Calculated properties

Compound  Space group  System  lab value  Method  Remark  Result
gaseous MgPh2  -  name: diphenylmagnesium  -  G0W0@ωB97X-D3(BJ)//ωB97X-D3(BJ)  -  binding energy of occupied level 1 counted down from the HOMO, degenerate levels counted once 8.9 eV
CoAl  Pm-3m  under a constant hydrostatic pressure of 4 GPa  CoAl (β, CsCl type, Pm-3m) at ambient pressure: a = 2.864 Å  DFT-PBEsol  -  unit cell dimension a 2.805 Å
transition state for conversion of SiCl2(OH)2 and H2O into SiCl(OH)3 and HCl by homogeneous vapor-phase protonolysis  -  singlet path  -  ωB97X-D3(BJ)  -  Si-Cl distance (breaking bond) 2.52 Å; Mayer bond order of the breaking Si–Cl bond 0.56; H-O distance (breaking bond) 1.00 Å; Mayer bond order of the breaking H–O bond 0.81; interatomic distance R(Si-O) of the incipient bond 1.83 Å; BO_Mayer(Si–O) of the forming bond 0.74
initially bare NbN(100), after replacing 5.2 N per nm² by O  -  reaction N(surface) + H2O(g) + 1/2 H2(g) → O(surface) + NH3(g), 0.78 nm² cell  -  RPBE//r2SCAN+rVV10  not checked against measurements; the slab may be too thin  mean energy of reaction for building up this coverage from zero -0.52 eV; mean energy change of the reaction on going from 2.6 nm⁻² to this coverage -0.62 eV
amorphous In-Ga-Zn oxide (In:Ga:Zn = 1:2:1)  -  O atom (bonded to 1 In and 2 Ga; 3.89 Å from the defect) at an O vacancy with one H 3.9 Å away (charge -1; as H on metal; the missing O was bonded to 2 Ga and 1 Zn; the metals nearest to the vacant site are Ga at 1.3 Å, Ga at 2.1 Å, In at 2.1 Å, Ga at 3.3 Å and Ga at 3.4 Å)  -  DFT-r2SCAN  such values missed their lab check; a learned potential made the glass; metals trap two of the electrons, and in HSE06 such forms are almost never as stable as charge +1; the sign means little, as η is near 1  C_Q(¹⁷O) 5.30 MHz; electric field gradient asymmetry parameter 0.96
one C atom on free-standing pristine monolayer h-BN  -  -  -  HSE06-D3(BJ) on r2SCAN+rVV10 geometries  r2SCAN+rVV10 missed the one such barrier measured; bonds of the sheet break open; partly strain, at r2SCAN+rVV10's lattice constant  saddle-point energy for passage through the sheet relative to the isolated atom 0.95 eV
magnesia  -  interstitial nickel (Ni_{i}) diffusion, path: the lowest for long-range travel, charge +2  -  DFT-PBEsol  a rival form or path lies close; the supercell may bias an open shell's anisotropy; not checked against measurements  lowest eigenvalue of the saddle-point elastic dipole tensor relative to the orientation-averaged ground state (positive for lattice expansion) -15.8 eV; intermediate principal value of the saddle-point elastic dipole tensor relative to the orientation-averaged ground state (positive = expansive) 7.3 eV; maximum eigenvalue of the elastic dipole difference P_saddle − ⟨Pgs⟩, with ⟨ ⟩ the average over orientations (positive = expansive) 9.7 eV
amorphous In-Ga mixed oxide with a molar In-to-Ga ratio of 1:1  -  Ga atom (bonded to 6 O; 2.93 Å from the defect) at interstitial H (charge -1; as H on metal; nearest metals Ga at 1.7 Å, In at 1.9 Å, Ga at 2.9 Å, Ga at 3.0 Å and In at 3.5 Å)  -  DFT-r2SCAN  such values missed their lab check; a learned potential made the glass; usually not the lowest form at this charge  C_Q(⁷¹Ga) 14.9 MHz; electric field gradient asymmetry parameter 0.41
alpha-Al2O3  R-3c  C on Al's site next to Zr on Al's site, charge -1, spin 1/2, about C1 symmetry, nucleus: C with 1 O at 1.28 Å and 1 Zr at 2.24 Å, part of the defect and with the most spin  -  r2SCAN on HSE06 geometries  this charge is never the stable one; in a test radical the isotropic part was over 25% off the all-electron value  isotropic HFCC for ¹³C 246 MHz; b(¹³C) (where A∥ = a + 2b) 81.6 MHz
ScAl  Pm-3m  free-standing 0.77 nm diameter [111] nanowire, 14 atoms per repeat, as Al7Sc7  -  RPBE on rescaled r2SCAN geometries  partly reconstructed from the ideal cut  Fermi-level DOS per atom 0.701 states/(eV atom)
elementary step CHC(C)CC* → CCCC* + CH* on RuAl(110) with mixed Al/Ru termination  -  -  -  optB88-vdW//rev-vdW-DF2  not checked against measurements  reaction energy at infinite separation of the adsorbed species -0.85 eV
trigonal LN  -  Fe_{i} center  -  DFT-r2SCAN  the guest may have taken a host atom's site  net atomic charge of Fe from Bader analysis, defect charge state +5 1.99 e; net atomic charge of Fe from Bader analysis, defect charge state +3 1.88 e; net atomic charge of Fe from Bader analysis, defect charge state +2 1.55 e; net atomic charge of Fe from Bader analysis, defect charge state +1 1.38 e
shorted metal-ferroelectric-metal structure of Pca2_1 Hf0.5Zr0.5O2(111) with Ru(0001) as top and bottom electrodes  -  6 cation planes thick, ordered alloy, hcp Ru strained to fit the film, abrupt single-domain model, polarization counted from cubic fluorite, with Ge in place of all the outermost cations at its top interface, at the top electrode  -  PBEsol with a finer k-mesh on r2SCAN+rVV10 geometries  the same calculation in r2SCAN+rVV10 missed its lab check; includes any change in the interface's bonding  change in electron Schottky barrier height on polarization reversal (P away from minus toward the electrode) 0.13 eV
the gas-phase protolysis PtCl2(CO)2 + HBr → PtBrCl(CO)2 + HCl  -  -  -  CCSD(T)//ωB97X-D3(BJ)  the same calculation in ωB97M-V missed its lab check on activation energies; its basis overbinds saddles with such heavy atoms, so the barrier is probably too low  singlet TS enthalpy relative to isolated reactants (T = 298 K) 59.6 kJ mol⁻¹
amorphous In-Ga-Zn-O (In:Ga:Zn = 1:3:2)  -  O atom (bonded to 3 Ga at 1.84 to 1.96 Å), defect-free, quenched sample 8  -  r2SCAN with semicore states  such values missed their lab check; a learned potential made the glass  C_Q(¹⁷O) 4.10 MHz
bare (110) surface of rutile TiO2  -  surface Ti atom (bonded to 5 O, and to S of the adsorbate; 1.0 Å below the adsorbate-free surface's top heavy atom) beside the adsorbed product of the step H2S → SH* + H* (H2S dissociates at a bond to H), coverage 0.87 per nm²  -  HSE06 ΔSCF on r2SCAN+rVV10 geometries  its lab check passed, but had no case like this; the product may have lower forms; less sure for a transition metal in a compound  Ti 2p3/2 core-level shift with respect to the substrate line -0.22 eV